First-principles data

amorphous Ga-Zn oxide (Ga:Zn = 2:1), O atom (neighbours Ga at 1.87 Å (which has 4 O), Ga at 1.91 Å (4 O), Zn at 2.02 Å (4 O)), defect-free, quenched sample 8, 1 eV broadening, energy scale calibrated to ZnO's measured peak
functional: r2SCAN with a full core hole
remark: not checked against measurements; a learned potential made the glass
σ_peak (O K-edge absorption, 1st of 2 peaks): 1.23 Mb
O K-edge XANES peak height (absolute cross section, 2nd of 2 peaks): 0.45 Mb

the reaction Cu(cyclo[CCHCHCHCH])* → Cu* + cyclo[CCHCHCHCH]* on Al/Cu-terminated θ-CuAl2(101)
functional: optB88-vdW//rev-vdW-DF2
remark: the same calculation in rev-vdW-DF2 missed its lab check
Ea from the adsorbed reactant: 0.55 eV

(0001)-oriented wurtzite Ga0.67Sc0.33N between short-circuited aluminum-terminated NiAl(001) electrodes, 8 cation planes thick, ordered alloy with zigzag chains of the rarer cation, CsCl-type NiAl strained to fit the film, abrupt single-domain model, at the interface that the polarization points away from
functional: r2SCAN+rVV10
remark: not checked against measurements
vertical distance between the outermost film cations and the electrode's surface plane: 2.54 Å
corrugation of the electrode plane nearest the film: 0.48 Å
Bader charge summed over the near half of the electrode, per interface area: 6.95 e/nm²
⟨q_Bader⟩ of the film's outermost N atoms: -1.88 e
Δz_max of the film's N beyond its outermost cations: 0.75 Å

crystalline InGaZnO4 (R3m) at a substitutional Sb doping level of 1.4×10²¹/cm³ (Zn-site fraction 11.1%), host crystal with unmixed Ga and Zn layers at its undoped r2SCAN lattice constants, regularly spaced neutral dopants on sites with mirror symmetry only, without spin-orbit effects
functional: HSE06 on r2SCAN geometries
remark: this method missed its lab check; another form is close in energy, and other methods may prefer it
computed band gap change of the undoped host at the same electron concentration in a jellium background: -0.130 eV
shift of the absorption edge to higher energy in the dopant-free host with the same number of extra electrons in jellium: 1.257 eV
optical mass m_opt with the donors replaced by host atoms and jellium at the same free-electron count: 0.443 m0
unscreened plasma energy Ep of the undoped host with an equal conduction-electron density on a uniform positive background: 2.06 eV

Ru(0001), with a quarter layer of O in hcp hollows (2×2), C atom (bonded to 2 H and 2 C; one of 2 alike) of intact adsorbed BuPO3H2, coverage 0.57 per nm²
functional: r2SCAN on r2SCAN+rVV10 geometries
ground-state Bader charge of C: 0.02 e
Bader charge of C with the core hole (hole charge included): -1.07 e
core-hole-induced increase in the adsorbate's Bader electron count (overestimates CT): 0.20
spread of initial-state C 1s binding-energy shifts over like sites (maximum minus minimum): 0.29 eV

Cu(acac)2 adsorbed on Al/Cu-terminated η2-CuAl(001) (axes b < c < a), acac: acetylacetonate
functional: rev-vdW-DF2
remark: this method missed its lab check on binding energies
free energy of adsorption with harmonic vibrational contributions at 200 °C and 10 Pa: -3.00 eV
free energy of adsorption with harmonic vibrational contributions at 300 °C and 10 Pa: -2.71 eV
free energy of adsorption with harmonic vibrational contributions at 400 °C and 10 Pa: -2.42 eV

H3PO4-assisted hydrolysis of the Si–H bond of the silicon cluster model Si(SiH3)(OH)2-H in aqueous solution, 3 added explicit waters, c(etchant) = 1 mol/L, along the associative path
functional: ωB97M-V/C-PCM//B3LYP-D4
remark: this method missed its lab check; in ωB97M-V/SMD it lies below a neighboring minimum, so is no barrier from that side
Gibbs energy of activation for TS1 measured from the separated reactants (Si-O formation and H transfer, 25 °C): 90.8 kJ/mol

cubic yttrium(III) oxide, defect pair of oxygen-site fluorine and yttrium-site zirconium, charge 0, on the Y site with 6 O at 2.25 to 2.33 Å, atom: Zr with 5 O at 2.07 to 2.41 Å, part of the defect
functional: PBEsol ΔSCF on r2SCAN geometries
remark: such values missed their lab check, which had only other elements
Zr 3d core-level shift with respect to Zr_Y in the +1 charge state: -1.66 eV

reaction SiF3-OZr(OH)3 + H2O assisted by H3PO4 (aqueous Si–O cleavage, Zr silicate cluster model), 3 added explicit waters, c(etchant) = 1 mol/L, along the associative path
functional: PBE0-D3(BJ)/SMD//B3LYP-D4
remark: this method missed its lab check; includes the metal's uptake of water; the metal may hold too few waters; forms with a further bridge, which can be much lower, were left out
relative free energy of the product complex (PC) at 25 °C, with the sum of the isolated reactants set to zero: -30.0 kJ/mol

gaseous Sb2, name: diantimony
functional: CCSD(T)//ωB97X-D3(BJ)
remark: not checked against measurements; this method's vertical and adiabatic electronic energies are in an impossible order, so at least one is poor
adiabatic electron affinity Eea: 1.31 eV
E(neutral) − E(anion) at the anion's equilibrium geometry: 1.19 eV

clean Si0.5Ge0.5(001)-(2×1) surface of a layer commensurate with the silicon lattice (−2.0% in-plane strain), reaction S (adatom) + Si (top layer) → S (top layer) + Si (adatom) (an adatom's exchange into the top layer), 2.36 nm² surface cell
functional: transition-state theory on HSE06-D3(BJ)//r2SCAN+rVV10
remark: not checked against measurements; its electronic state is in doubt; one random arrangement of the alloy; this method's largest rise lies between other states
base-10 logarithm of the barrier-crossing rate constant in s⁻¹ at 400 °C: 0.6
base-10 logarithm of the barrier-crossing rate constant in s⁻¹ at 600 °C: 3.5
base-10 logarithm of the barrier-crossing rate constant in s⁻¹ at 800 °C: 5.3
base-10 logarithm of the barrier-crossing rate constant in s⁻¹ at 1000 °C: 6.5

amorphous indium-gallium oxide (1:5 In:Ga), Ga atom (bonded to 5 O; 2.35 Å from the defect) at interstitial H (charge -1; as H on metal; nearest metals Ga at 1.6 Å, Ga at 2.3 Å, Ga at 2.4 Å, Ga at 2.8 Å and Ga at 3.0 Å)
functional: r2SCAN meta-GGA
remark: not checked against measurements; a learned potential made the glass; usually not the lowest form at this charge; without the cell's charged background, about 0.2 eV higher per unit of positive charge; with the core hole its sign may differ
initial-state Ga 1s core-level binding energy shift relative to the Ga average in the defect-free film: -0.34 eV
initial-state Ga 1s core-level binding energy shift relative to the same atom in the defect-free structure: 0.11 eV